DFT results

| Crystal | Symmetry | Functional | Remark | Enthalpy of formation [eV/atom] |
|---|---|---|---|---|
| trigonal Au2PbSnO4 | P-3m1 | LDA | - | -0.83 |
| Au3In2 | P-3m1 | PBE | - | -0.18 |
| δ-Pd2Al3 | - | r²SCAN | - | -0.82 |
| cubic BaCd3O4 | Pm-3m | PBEsol | doubtful: it includes the strain energy of another functional's geometry | -1.22 |